According to rev-vdW-DF2//r2SCAN+rVV10, the reaction MeOH → OMe* + H* (dissociative adsorption) on bare wurtzite ZnO(10-10) (1.34 nm² cell) (remark: not checked against measurements) has a precursor-state adsorption energy before reaction (negative = bound) of -1.28 eV, an overall reaction energy, from the separated reactants to the product of -0.84 eV and a reaction energy ΔE, separated reactants → product, at the most favorable site found of -1.16 eV.
According to HSE06-D3(BJ)//r2SCAN+rVV10, the reaction WF6 → WF5* + F* (dissociative adsorption) on monoclinic-phase HfO₂(1̄11) with no adsorbates (1.31 nm² supercell) (remark: not checked against measurements) has a precursor-state adsorption energy before reaction (negative = bound) of -2.67 eV, an overall reaction energy, from the separated reactants to the product of -2.75 eV and a reaction energy ΔE, separated reactants → product, at the most favorable site found of -2.80 eV.
According to HSE06-D3(BJ)//r2SCAN+rVV10, the etch step (*N)SiF3 + COF2(g) → *N(COF) + SiF4(g) (COF2 breaking the last Si-N back bond; once the site has reacted with 2 HF; the site also has a dative bond) on β-Si₃N₄(0001) surface with 6.0 NH₂ groups and 6.0 NH groups per nm² (cell area 1.50 nm²) (remark: not checked against measurements; the reference surface relaxed to a lower form) has an adsorption energy of the pre-reaction complex (negative if exothermic) of -0.36 eV and a rxn energy (sep. reactants → sep. products, best site found) of -0.94 eV.
According to r2SCAN+rVV10, the reaction Si-H* + Sn(iPr)(NMe2)3 → Si-Sn(iPr)(NMe2)2* + HNMe2 (ligand exchange on a hydrogen-ended surface) on 2×1-reconstructed Si(100) surface with each dimer atom capped by a single hydrogen atom (cell area 1.18 nm²) (remark: not checked against measurements) has an energy of adsorption of the unreacted species (exothermic taken as negative) of -0.67 eV, an E_rxn (non-interacting reactants to non-interacting products) of -0.88 eV, an E_rxn at the preferred site among those considered (non-interacting reactants to non-interacting products) of -1.12 eV and a reaction energy from isolated reactants to adsorbed products (before desorption) of -0.62 eV.
At the ωB97M-V//r2SCAN+rVV10 level, the ligand transfer F* + Si(CH3)3(NMe2) → NMe2* + SiF(CH3)3, which hands NMe2 to a top Hf atom (originally bonded to 6 F) on glassy HfF₄ (1.39 nm² supercell) (remark: not checked against measurements; one site of one small amorphous model) shows an adsorption energy of the unreacted molecule (negative = exothermic) of -1.71 eV, an energy of the separated products relative to the separated reactants of -0.20 eV, a reaction energy from the separated reactants to the adsorbed products, before desorption of -1.01 eV and a product desorption energy of 0.82 eV.
According to ωB97M-V//r2SCAN+rVV10, the reaction GaCl3(g) + H* → GaCl2* + HCl(g) (exchange with a surface group; the two bonds swap partners) at a surface Ge atom on H-terminated Ge(110) (1.36 nm² supercell) (remark: not checked against measurements) has a precursor-state adsorption energy before reaction (negative = bound) of -0.64 eV, a reaction energy with both reactants and products at infinite separation of 0.07 eV, a reaction energy from separated reactants to adsorbed products, before desorption of -0.15 eV and a desorption energy of the gaseous product of 0.22 eV.
At the ωB97M-V//r2SCAN+rVV10 level, the reaction O-Ni(C5H5)* + N2H4 → O-Ni(NHNH2)* + CpH (co-reactant's ligand exchange; following O-H* + NiCp2 → O-Ni(C5H5)* + CpH; the grafted Ni is bonded to one O of the surface) on low-cristobalite SiO₂(101) with 4.9 single silanol groups per square nanometre (1.63 nm² supercell) (remark: not checked against measurements) shows a precursor-state adsorption energy before reaction (negative = bound) of -1.22 eV, a reaction energy with both reactants and products at infinite separation of 0.57 eV, a reaction energy from separated reactants to adsorbed products, before desorption of 0.58 eV and a desorption energy of the gaseous product of -0.01 eV.
According to rev-vdW-DF2//r2SCAN+rVV10, the reaction SiH3(NiPr2) → SiH3* + NiPr2* (dissociative adsorption) on bare InAs(110) surface (1.57 nm² supercell) (remark: not checked against measurements) has a precursor-state adsorption energy before reaction (negative = bound) of -0.62 eV, an overall reaction energy, from the separated reactants to the product of 0.09 eV and a reaction energy ΔE, separated reactants → product, at the most favorable site found of -0.06 eV.
According to HSE06-D3(BJ)//r2SCAN+rVV10, the reaction NH3(g) + H* → NH2* + H2(g) (exchange with a surface group; the molecule's H atom bonds to the surface group's H atom, and the rest of the molecule stays on the surface) at a surface In atom on otherwise uncovered (112̄0) surface of InN (1.40 nm² supercell) (remark: not checked against measurements) has a precursor-state adsorption energy before reaction (negative = bound) of -1.67 eV, a reaction energy with both reactants and products at infinite separation of 0.20 eV, a reaction energy from separated reactants to adsorbed products, before desorption of 0.01 eV and a desorption energy of the gaseous product of 0.19 eV.
According to HSE06-D3(BJ)//r2SCAN+rVV10, the reaction AsH3(g) + Cl* → AsH2* + HCl(g) (exchange with a surface group; the molecule's H atom bonds to the surface group's Cl atom, and the rest of the molecule stays on the surface) at a surface Ga atom on otherwise clean GaP(001) with the 2×4 mixed-dimer reconstruction (hydrogen attached to an adjacent phosphorus atom, in-plane cell area 2.36 nm²) (remark: not checked against measurements; includes a rearrangement of the surface; that state lies past the path's highest saddle) has an energy of adsorption of the unreacted species (exothermic taken as negative) of -1.10 eV.
According to rev-vdW-DF2//r2SCAN+rVV10, the reaction GaMe3 → GaMe2* + Me* (dissociative adsorption) on bare monoclinic ZrO2(-111) (1.33 nm² cell) (remark: not checked against measurements) has an energy of adsorption of the unreacted species (exothermic taken as negative) of -1.23 eV and a ΔE from reactants at infinite separation to product of -0.87 eV.
At the RPBE//r2SCAN+rVV10 level, the reaction NH2N(CH3)2(g) → NH2* + N(CH3)2* (dissociative adsorption; NH2 goes to the N rest atom and N(CH3)2 to the Ga adatom) at an adatom and the nearest rest atom (bare Ga and bare N) on clean GaN(0001̄) 2x2, Ga adatom model (1.05 nm² supercell) (remark: not checked against measurements) shows a precursor-state adsorption energy before reaction (negative = bound) of -1.05 eV and an overall reaction energy, from the separated reactants to the product of -1.74 eV.